DFT results

SiC (P63mc), Si vacancy at the C-core 30° basal Shockley partial, 4H polytype, Burgers vector 1/3⟨1-100⟩, line along ⟨11-20⟩, glide plane (0001), core structure: glide set, with its core atoms paired along the line, one defect per 12.3 Å of line; dielectric-dependent r²SCAN hybrid on r²SCAN geometries (remark: the same calculation in r2SCAN missed its lab check in Si; a neighbour fills the vacancy at the core or in the bulk); binding energy to the dislocation (positive if they attract, Fermi level at mid-gap, charge 0 at the core and +1 in the bulk) 2.90 eV
Si (Fd-3m), interstitial K at the Lomer edge dislocation, Burgers vector 1/2⟨110⟩, line along ⟨110⟩, glide plane (001), core structure: 5/7 ring, one defect per 15.4 Å of line; dielectric-dependent r²SCAN hybrid on r²SCAN geometries (remark: the same calculation in r2SCAN missed its lab check; the crystal between the cell's cores is strongly sheared); binding energy to the dislocation (positive if they attract, charge +1) 3.64 eV
GaAs (F-43m), Zn_i at the 30° As-core Shockley partial, Burgers vector 1/6⟨112⟩, line along ⟨110⟩, glide plane (111), core structure: glide set, with its core atoms paired along the line, one defect per 16.0 Å of line; HSE06 on r²SCAN geometries (remark: the same calculation in r2SCAN missed its lab check in Si); binding energy to the dislocation (positive if they attract, Fermi level 0.12 eV above the valence band) 0.94 eV; binding energy to the dislocation (positive if they attract, Fermi level 0.93 eV above the valence band) 2.27 eV
Mo (Im-3m), substitutional Ru on the Mo site at the 1/2⟨111⟩ screw dislocation, slip vector 1/2⟨111⟩, line sense along ⟨111⟩, one defect per 8.1 Å of dislocation length; RPBE on PBEsol geometries (remark: the same calculation in r2SCAN missed its lab check in other metals); binding energy to the dislocation (positive if they attract) 0.54 eV